Computed values

We ran harmonic transition-state theory on rev-vdW-DF2 on HCHO(ads) → CH2(ads) + O(ads) on Ru(0001) at a CH2CHCHCH2 precoverage of 2.0 nm⁻² (1.02 nm² cell) (remark: this method missed its lab check on clean surfaces' barriers) and found that its log10 of the forward rate constant in s⁻¹ at 200 °C is 3.1, its log10 of the forward rate constant in s⁻¹ at 300 °C is 4.9, its log10 of the forward rate constant in s⁻¹ at 400 °C is 6.2 and its lg(k_rev/s⁻¹) at 300 °C, site-normalised, unit coverages is -3.4.

We ran harmonic transition-state theory on RPBE//rev-vdW-DF2 on CH3C(CH2)N* → CH2C(CH2)N* + H* on Al/Cu-terminated η2-CuAl(001) (axes b < c < a) (remark: the barrier may be too low, as DFT didn't follow the whole path) and found that its log10 of the forward rate constant in s⁻¹ at 200 °C is 0.8, its log10 of the forward rate constant in s⁻¹ at 300 °C is 2.9, its log10 of the forward rate constant in s⁻¹ at 400 °C is 4.3 and its lg(k_rev/s⁻¹) at 300 °C, site-normalised, unit coverages is 5.7.

When the surface reaction MoO2Br2* + SiCl3* → MoO2Br* + SiBrCl3* on the mixed Mo/Si-terminated (110) surface of tetragonal MoSi2 is calculated with harmonic transition-state theory on rev-vdW-DF2 (remark: this method missed its lab check on barriers), the log10 of the site-normalized forward rate constant in s⁻¹ at unit coverages, 200 °C is 5.1, the log10 of the site-normalized forward rate constant in s⁻¹ at unit coverages, 300 °C is 6.5, the log10 of the site-normalized forward rate constant in s⁻¹ at unit coverages, 400 °C is 7.5 and the lg(k_rev/s⁻¹) at 300 °C, site-normalised, unit coverages is 10.0.

We ran harmonic transition-state theory on optB88-vdW//rev-vdW-DF2 on WOCl4(a) → WOCl3(a) + Cl(a) on Si-terminated t-WSi2(112) predosed to a coverage of 5.6 I atoms/nm² (1.24 nm² cell) (remark: the same calculation in rev-vdW-DF2 missed its lab check on clean surfaces' barriers; the surface itself rearranges; the layer rearranges into a higher form than its reference, and a lower one may exist; the layer has a lower arrangement that the search missed; the barrier may be too high, as the path starts above the reactants' lowest state; the saddle has no imaginary mode on a rigid slab; may include a further rebuilding of the surface; may be too fast, as any rise to the separated fragments isn't counted) and found that its log10 of the forward rate constant in s⁻¹ at 200 °C is 3.2, its log10 of the forward rate constant in s⁻¹ at 300 °C is 4.7 and its log10 of the forward rate constant in s⁻¹ at 400 °C is 5.8.

We ran harmonic transition-state theory on optB88-vdW//rev-vdW-DF2 on the dissociation of adsorbed NH3 into adsorbed NH2 and H on Ir(111) with 1.2 preadsorbed Cp ligands per nm² (1.61 nm² cell) (remark: the same calculation in rev-vdW-DF2 missed its lab check on clean surfaces' barriers) and found that its log10 of the forward rate constant in s⁻¹ at 200 °C is 1.4, its log10 of the forward rate constant in s⁻¹ at 300 °C is 3.3, its log10 of the forward rate constant in s⁻¹ at 400 °C is 4.7 and its lg(k_rev/s⁻¹) at 300 °C, site-normalised, unit coverages is 5.5.

We ran harmonic transition-state theory on r²SCAN+rVV10//rev-vdW-DF2 on dissociation of adsorbed CH2CNH into CH2CN* and H* on Al-terminated NiAl(100) (remark: the same calculation in rev-vdW-DF2 missed its lab check on barriers) and found that its log10 of the forward rate constant in s⁻¹ at 200 °C is -1.3, its log10 of the forward rate constant in s⁻¹ at 300 °C is 1.3, its log10 of the forward rate constant in s⁻¹ at 400 °C is 3.1, its lg(k_rev/s⁻¹) at 300 °C, site-normalised, unit coverages is -1.8 and its log10 of the probability of reaction per surface impingement from the gas at 300 °C is 0.0.

When the reaction Ni(CH2CHCH)(Cp)* → Ni(Cp)* + CH2CHCH* on Ni/Si-terminated NiSi(010) (axes b < a < c) is calculated with harmonic transition-state theory on RPBE//rev-vdW-DF2 (remark: an adsorbate's ring lies on the surface, and has nearly left its metal), the log10 of the forward rate constant in s⁻¹ at 200 °C is 7.9, the log10 of the forward rate constant in s⁻¹ at 300 °C is 8.8 and the log10 of the forward rate constant in s⁻¹ at 400 °C is 9.5.

When the CH2NH* fragmentation step giving CH2* + NH* on a Ti5Si3(0001) slab with an Si/Ti mixed termination is calculated with harmonic transition-state theory on rev-vdW-DF2 (remark: this method missed its lab check on barriers; the program warned about an electronic state), the log10 of the forward rate constant in s⁻¹ at 200 °C is 5.8, the log10 of the forward rate constant in s⁻¹ at 300 °C is 7.2, the log10 of the forward rate constant in s⁻¹ at 400 °C is 8.1, the lg(k_rev/s⁻¹) at 300 °C, site-normalised, unit coverages is -9.5 and the log10 of the probability of reaction per surface impingement from the gas at 300 °C is 0.0.

When the reaction Rh(EtCp)(chd)* → Rh(EtCp)* + chd* on Rh(100) (chd: 1,3-cyclohexadiene) is calculated with harmonic transition-state theory on r²SCAN+rVV10//rev-vdW-DF2 (remark: the same calculation in rev-vdW-DF2 missed its lab check on barriers; the path may rise further; only an estimate, as no saddle converged), the log10 of the forward rate constant in s⁻¹ at 200 °C is 10.7, the log10 of the forward rate constant in s⁻¹ at 300 °C is 11.0, the log10 of the forward rate constant in s⁻¹ at 400 °C is 11.2, the lg(k_rev/s⁻¹) at 300 °C, site-normalised, unit coverages is -13.6 and the log10 of the probability of reaction per surface impingement from the gas at 300 °C is 0.0.

When CH2CH(CH2)O* → CH2CHCH2* + O* on Pt(111) is calculated with harmonic transition-state theory on optB88-vdW//rev-vdW-DF2 (remark: the same calculation in rev-vdW-DF2 missed its lab check on barriers), the log10 of the forward rate constant in s⁻¹ at 200 °C is 1.5, the log10 of the forward rate constant in s⁻¹ at 300 °C is 3.6, the log10 of the forward rate constant in s⁻¹ at 400 °C is 5.1 and the lg(k_rev/s⁻¹) at 300 °C, site-normalised, unit coverages is 1.0.

When the reaction Al(N(CH3)2)3Cl* → Al(N(CH3)2)2Cl* + N(CH3)2* on Al/Cu-terminated θ-CuAl2(101) is calculated with harmonic transition-state theory on rev-vdW-DF2 (remark: this method missed its lab check on barriers; the surface itself rearranges; the barrier may be too low, as DFT didn't follow the whole path), the log10 of the forward rate constant in s⁻¹ at 200 °C is 11.6, the log10 of the forward rate constant in s⁻¹ at 300 °C is 11.9, the log10 of the forward rate constant in s⁻¹ at 400 °C is 12.0 and the lg(k_rev/s⁻¹) at 300 °C, site-normalised, unit coverages is 6.1.

When the reaction TiCl4* → TiCl3* + Cl* on Al-terminated Al3Ti(110) precovered with 3.6 CH3CH(CH2)CH3 per nm² (1.4 nm² cell) is calculated with harmonic transition-state theory on RPBE//rev-vdW-DF2 (remark: the layer rearranges into a higher form than its reference, and a lower one may exist; getting through the layer probably has a higher barrier; may be too fast, as any rise to the separated fragments isn't counted; the reactant is unbound in this method, so this means little), the log10 of the forward rate constant in s⁻¹ at 200 °C is -15.8, the log10 of the forward rate constant in s⁻¹ at 300 °C is -11.3 and the log10 of the forward rate constant in s⁻¹ at 400 °C is -8.1.